Task: estimate the GFN1-xTB (tight binding) result for InAl5P2As4 [P3m1] (biaxially strained by -1.5% in the (0001) plane, cell otherwise fixed).
Answer: E_strained − E_unstrained 4.714 meV atom⁻¹ and mean biaxial stress (tension positive) -2.395 GPa

Task: estimate the DFT (LDA) result for MgRuCo2C [P4/mmm] ((001) in-plane biaxial strain of +3%).
Answer: E_strained − E_unstrained 27.36 meV atom⁻¹ and mean biaxial stress (tension positive) 11.10 GPa

Q: What does PET-OMat-S (machine-learned potential) give for Co3Pd4Ni [Pmm2] (uniaxial strain ε = -1% along [010])?
A: The E_strained − E_unstrained is 0.880 meV atom⁻¹ and the σ (uniaxial, tension positive) is -2.148 GPa.

Task: estimate the SevenNet-l3i5 (machine-learned potential) result for Cs3KRb2O6 [Imm2] ((001) in-plane biaxial strain of -1.2%).
Answer: E_strained − E_unstrained 1.117 meV atom⁻¹ and mean biaxial stress (tension positive) -0.600 GPa